Calculations on polar orthorhombic (Pca21) ZrO2 with Sr on 3.12% of the cation sites and compensating vacancies on 1.56% of the O sites ((001) film at -1% biaxial strain, one quasi-random Zr31SrO63 cell, uniform polarization reversal with oxygen crossing the cation planes, through Pbcm) with r2SCAN+rVV10 (remark: not checked against measurements) yield a switching barrier of 127.9 meV per formula unit, an energy of the reversed state relative to the start, with the dopants left in place of -0.1 meV per formula unit and a spontaneous polarization (half the charge switched along c) of 63.5 μC/cm².

Calculations on wurtzite AlN doped with 8.33% Lu on the cation sites ((0001) film at 0% biaxial strain, one quasi-random Al44Lu4N48 cell, lowest unconstrained path found for polarization reversal in 48 formula units) with r2SCAN meta-GGA (remark: not checked against measurements) yield a switching barrier of 75.0 meV per formula unit.

Calculations on wurtzite Ga0.75Sc0.25N doped with 2.08% Y on the cation sites (stress-free, one quasi-random Ga35Sc12YN48 cell, lowest unconstrained path found for polarization reversal in 48 formula units) with r2SCAN meta-GGA (remark: not checked against measurements) yield a switching barrier of 88.8 meV per formula unit.

With DFT-LDA, we obtain for polar orthorhombic (Pca21) Hf0.5Zr0.5O2 with Ti on 9.38% of the cation sites (stress-free, one quasi-random Zr15Hf14Ti3O64 cell, uniform polarization reversal with the polar and spacer layers swapping roles) (remark: not checked against measurements; another path to the same state is lower) a switching barrier of 111.5 meV per formula unit.

With r2SCAN meta-GGA, we obtain for wurtzite GaN doped with 4.17% Lu on the cation sites (stress-free, one quasi-random Ga46Lu2N48 cell, lowest unconstrained path found for polarization reversal in 48 formula units) (remark: not checked against measurements) a switching barrier of 108.6 meV per formula unit.

With r2SCAN meta-GGA, we obtain for germanium-doped ZrO2 in the polar Pca2_1 phase, Ge on 6.25% of cation sites ((111) film at +2% biaxial strain, one quasi-random Zr30Ge2O64 cell, lowest unconstrained path found for polarization reversal in 32 formula units) (remark: not checked against measurements; the polar phase is strongly distorted; the path passes a structure below both polar states) a switching barrier of 1.1 meV per formula unit.

Calculations on Gd,Sc-codoped polar orthorhombic (Pca2_1) ZrO2 with Gd on 3.12% and Sc on 3.12% of the cation sites and compensating vacancies on 1.56% of the O sites (stress-free, one quasi-random Zr30GdScO63 cell, uniform polarization reversal through the tetragonal structure) with DFT (PBEsol) (remark: not checked against measurements) yield a switching barrier of 31.3 meV per formula unit, an energy of the reversed state relative to the start, with the dopants left in place of 8.6 meV per formula unit and a spontaneous polarization (half the charge switched along c) of 49.8 μC/cm².

Calculations on titanium-doped ZrO2 in the polar Pca2_1 phase, Ti on 6.25% of cation sites ((001) film at +2% biaxial strain, one quasi-random Zr30Ti2O64 cell, uniform polarization reversal with oxygen crossing the cation planes, through Pbcm) with DFT (PBEsol) (remark: not checked against measurements) yield a switching barrier of 140.6 meV per formula unit, an energy of the reversed state relative to the start, with the dopants left in place of 0.2 meV per formula unit and a spontaneous polarization (half the charge switched along c) of 73.9 μC/cm².

Calculations on ZrO2:Sc (Pca2₁, 6.25% cation-site substitution, 1.56% of O sites vacant for charge balance) ((111) film at +2% biaxial strain, one quasi-random Zr30Sc2O63 cell, uniform polarization reversal with the polar and spacer layers swapping roles) with HSE06 on r2SCAN+rVV10 geometries (remark: not checked against measurements) yield a switching barrier of 16.9 meV per formula unit.

With r2SCAN+rVV10, we obtain for wurtzite GaN doped with 25% Sc on the cation sites ((0001) film at +2% biaxial strain, one quasi-random Ga36Sc12N48 cell, lowest unconstrained path found for polarization reversal in 48 formula units) (remark: not checked against measurements) a switching barrier of 83.7 meV per formula unit.

Calculations on La,Sc-codoped polar orthorhombic (Pca2_1) HfO2 with La on 6.25% and Sc on 6.25% of the cation sites and compensating vacancies on 3.12% of the O sites (stress-free, one quasi-random Hf28La2Sc2O62 cell, uniform polarization reversal with oxygen crossing the cation planes, through Pbcm) with r2SCAN+rVV10 (remark: not checked against measurements) yield a switching barrier of 144.4 meV per formula unit, an energy of the reversed state relative to the start, with the dopants left in place of -4.5 meV per formula unit and a spontaneous polarization (half the charge switched along c) of 66.1 μC/cm².

Calculations on wurtzite Al0.83Sc0.17N doped with 12.5% Gd on the cation sites (stress-free, one quasi-random Al34Sc8Gd6N48 cell, uniform polarization reversal through the layered hexagonal structure) with DFT-LDA (remark: not checked against measurements) yield a switching barrier of 119.5 meV per formula unit and an energy of the reversed state relative to the start, with the dopants left in place of -0.7 meV per formula unit.

Calculations on wurtzite GaN doped with 50% Gd on the cation sites (stress-free, one quasi-random Ga24Gd24N48 cell, uniform polarization reversal through the layered hexagonal structure) with r2SCAN meta-GGA (remark: not checked against measurements) yield a switching barrier of 177.1 meV per formula unit and an energy of the reversed state relative to the start, with the dopants left in place of 13.4 meV per formula unit.

Calculations on HfO2:(Sc,F) in the polar Pca2₁ phase, 3.12% cation-site Sc and 1.56% anion-site F (stress-free, one quasi-random Hf31ScO63F cell, uniform polarization reversal with the polar and spacer layers swapping roles) with DFT (PBEsol) (remark: not checked against measurements; another path to the same state is lower) yield a switching barrier of 94.8 meV per formula unit.

Calculations on Y,Gd-codoped polar orthorhombic (Pca2_1) Hf0.5Zr0.5O2 with Y on 6.25% and Gd on 6.25% of the cation sites and compensating vacancies on 3.12% of the O sites (stress-free, one quasi-random Hf14Zr14Y2Gd2O62 cell, uniform polarization reversal with oxygen crossing the cation planes, through Pbcm) with r2SCAN+rVV10 (remark: not checked against measurements) yield a switching barrier of 166.8 meV per formula unit, an energy of the reversed state relative to the start, with the dopants left in place of 22.8 meV per formula unit and a spontaneous polarization (half the charge switched along c) of 69.9 μC/cm².

With DFT (PBEsol), we obtain for HfO2:(Nb,N) in the polar Pca2₁ phase, 12.5% cation-site Nb and 6.25% anion-site N (stress-free, one quasi-random Hf28Nb4O60N4 cell, uniform polarization reversal through the tetragonal structure) (remark: not checked against measurements; the tetragonal structure is distorted) a switching barrier of 74.9 meV per formula unit, an energy of the reversed state relative to the start, with the dopants left in place of 3.1 meV per formula unit and a spontaneous polarization (half the charge switched along c) of 55.3 μC/cm².

With DFT-LDA, we obtain for polar Pca2₁ HfO2 with cation-site fractions of 6.25% Sc and 6.25% Ta (stress-free, one quasi-random Hf28Sc2Ta2O64 cell, uniform polarization reversal with the polar and spacer layers swapping roles) (remark: not checked against measurements) a switching barrier of 125.2 meV per formula unit, an energy of the reversed state relative to the start, with the dopants left in place of 1.0 meV per formula unit and a spontaneous polarization (half the charge switched along c) of 57.2 μC/cm².

Calculations on Y,Ce-codoped polar orthorhombic (Pca2_1) ZrO2 with Y on 12.5% and Ce on 6.25% of the cation sites and compensating vacancies on 3.12% of the O sites (stress-free, one quasi-random Zr26Y4Ce2O62 cell, uniform polarization reversal through the tetragonal structure) with r2SCAN+rVV10 (remark: not checked against measurements; the polar phase is strongly distorted; includes an atom's hop to another site; the path passes a structure below both polar states) yield a switching barrier of 7.8 meV per formula unit.

With r2SCAN+rVV10, we obtain for wurtzite-type GaN containing Hf at 18.8% of cation sites and charge-balancing cation vacancies at 6.25% of cation sites (stress-free, one quasi-random Ga36Hf9N48 cell, lowest unconstrained path found for polarization reversal in 48 formula units) (remark: not checked against measurements) a switching barrier of 69.5 meV per formula unit.

Calculations on polar orthorhombic (Pca21) Hf0.5Zr0.5O2 with Gd on 3.12% of the cation sites, Sc on 3.12% of the cation sites and compensating vacancies on 1.56% of the O sites (stress-free, one quasi-random Hf15Zr15GdScO63 cell, uniform polarization reversal with oxygen crossing the cation planes, through Pbcm) with r2SCAN+rVV10 (remark: not checked against measurements) yield a switching barrier of 147.1 meV per formula unit, an energy of the reversed state relative to the start, with the dopants left in place of -1.0 meV per formula unit and a spontaneous polarization (half the charge switched along c) of 66.9 μC/cm².

With DFT (PBEsol), we obtain for Ca/Si co-substituted wurtzite AlN with cation-site fractions of 16.7% Ca and 16.7% Si (stress-free, one quasi-random Al32Ca8Si8N48 cell, uniform polarization reversal through the layered hexagonal structure) (remark: not checked against measurements) a switching barrier of 264.6 meV per formula unit, an energy of the reversed state relative to the start, with the dopants left in place of -7.8 meV per formula unit and a spontaneous polarization (half the charge switched along c) of 126.7 μC/cm².

Calculations on wurtzite GaN doped with 33.3% Y on the cation sites ((0001) film at -3% biaxial strain, one quasi-random Ga32Y16N48 cell, uniform polarization reversal through the layered hexagonal structure) with r2SCAN meta-GGA (remark: not checked against measurements) yield a switching barrier of 415.3 meV per formula unit and an energy of the reversed state relative to the start, with the dopants left in place of 3.4 meV per formula unit.

With DFT (PBEsol), we obtain for ZrO2 in the polar orthorhombic Pca2_1 structure doped with Si at 3.12% of cation sites and containing uncompensated O vacancies at 3.12% of O sites (stress-free, one quasi-random Zr31SiO62 cell, uniform polarization reversal with oxygen crossing the cation planes, through Pbcm) (remark: not checked against measurements) a switching barrier of 128.1 meV per formula unit, an energy of the reversed state relative to the start, with the dopants left in place of 16.0 meV per formula unit and a spontaneous polarization (half the charge switched along c) of 70.3 μC/cm².

Calculations on polar Pca2₁ ZrO2 with cation-site fractions of 12.5% Y and 12.5% Ta (stress-free, one quasi-random Zr24Y4Ta4O64 cell, uniform polarization reversal with oxygen crossing the cation planes, through Pbcm) with DFT-LDA (remark: not checked against measurements) yield a switching barrier of 126.3 meV per formula unit, an energy of the reversed state relative to the start, with the dopants left in place of 0.0 meV per formula unit and a spontaneous polarization (half the charge switched along c) of 66.6 μC/cm².

Calculations on wurtzite GaN doped with 16.7% Er on the cation sites (stress-free, one quasi-random Ga40Er8N48 cell, uniform polarization reversal through the layered hexagonal structure) with DFT (PBEsol) (remark: not checked against measurements) yield a switching barrier of 333.5 meV per formula unit, an energy of the reversed state relative to the start, with the dopants left in place of 2.1 meV per formula unit and a spontaneous polarization (half the charge switched along c) of 121.5 μC/cm².

With r2SCAN+rVV10, we obtain for polar orthorhombic (Pca21) Hf0.5Zr0.5O2 with Mg on 3.12% of the cation sites and compensating vacancies on 1.56% of the O sites ((001) film at +2% biaxial strain, one quasi-random Zr16Hf15MgO63 cell, uniform polarization reversal with oxygen crossing the cation planes, through Pbcm) (remark: not checked against measurements) a switching barrier of 150.1 meV per formula unit, an energy of the reversed state relative to the start, with the dopants left in place of 0.7 meV per formula unit and a spontaneous polarization (half the charge switched along c) of 69.3 μC/cm².

Calculations on wurtzite GaN with B on 4.17% of the cation sites ((0001) film at +2% biaxial strain, one quasi-random Ga46B2N48 cell, lowest unconstrained path found for polarization reversal in 48 formula units) with r2SCAN meta-GGA (remark: not checked against measurements) yield a switching barrier of 100.1 meV per formula unit.

With DFT (PBEsol), we obtain for titanium-doped HfO2 in the polar Pca2_1 phase, Ti on 6.25% of cation sites ((111) film at 0% biaxial strain, one quasi-random Hf30Ti2O64 cell, uniform polarization reversal with oxygen crossing the cation planes, through Pbcm) (remark: not checked against measurements) a switching barrier of 156.1 meV per formula unit, an energy of the reversed state relative to the start, with the dopants left in place of 0.1 meV per formula unit and a spontaneous polarization (half the charge switched along c) of 68.3 μC/cm².

Calculations on Hf0.5Zr0.5O2:Sc (Pca2₁, 6.25% cation-site substitution, 1.56% of O sites vacant for charge balance) ((001) film at +2% biaxial strain, one quasi-random Hf15Zr15Sc2O63 cell, uniform polarization reversal with oxygen crossing the cation planes, through Pbcm) with DFT-LDA (remark: not checked against measurements) yield a switching barrier of 143.5 meV per formula unit, an energy of the reversed state relative to the start, with the dopants left in place of 2.3 meV per formula unit and a spontaneous polarization (half the charge switched along c) of 67.4 μC/cm².

With r2SCAN meta-GGA, we obtain for polar orthorhombic (Pca21) ZrO2 with Mn on 6.25% of the cation sites and compensating vacancies on 3.12% of the O sites (stress-free, one quasi-random Zr30Mn2O62 cell, uniform polarization reversal with oxygen crossing the cation planes, through Pbcm) (remark: not checked against measurements) a switching barrier of 131.2 meV per formula unit, an energy of the reversed state relative to the start, with the dopants left in place of 0.1 meV per formula unit and a spontaneous polarization (half the charge switched along c) of 65.1 μC/cm².

Calculations on ZrO2:Ba (Pca2₁, 3.12% cation-site substitution, 1.56% of O sites vacant for charge balance) ((111) film at -3% biaxial strain, one quasi-random Zr31BaO63 cell, uniform polarization reversal with oxygen crossing the cation planes, through Pbcm) with DFT-LDA (remark: not checked against measurements) yield a switching barrier of 95.7 meV per formula unit, an energy of the reversed state relative to the start, with the dopants left in place of -9.6 meV per formula unit and a spontaneous polarization (half the charge switched along c) of 59.8 μC/cm².

With DFT (PBEsol), we obtain for HfO2:Sc (Pca2₁, 6.25% cation-site substitution, 1.56% of O sites vacant for charge balance) ((001) film at -3% biaxial strain, one quasi-random Hf30Sc2O63 cell, lowest unconstrained path found for polarization reversal in 32 formula units) (remark: not checked against measurements; the path passes a structure below both polar states) a switching barrier of 24.2 meV per formula unit.